Simulation summary

r2SCAN meta-GGA run on TaPd6Ga (P4/mmm) finished: bulk modulus B = 196 GPa
r2SCAN meta-GGA run on monoclinic nickel rhodium boride (NiRh2B2) (C2/c) finished: bulk modulus B = 227 GPa